Calculations on the initial uptake of tricarbonyl(trimethylenemethane)ruthenium after the inhibitor C6H6 (100 Pa; a full layer wherever it stays) on clean (0001) surface of ruthenium in comparison with amorphous SiO₂ bearing 4.1 OH per square nanometer (precursor gas at 10 Pa) with transition-state theory on optB88-vdW//r²SCAN+rVV10 (no better than guessing on published processes) (remark: r2SCAN+rVV10 missed its lab check on sticking probabilities; first steps on ideal surfaces, not a film's selectivity; one patch of a glass that a learned potential made; the reference surface relaxed to a lower form; the slab has a lower form; this approach missed its lab check on selectivity; uptake on Ru(0001) is rough) yield a lg of the substrate-to-substrate uptake rate ratio, Ru(0001) divided by SiO₂, T = 150 °C of -5.7.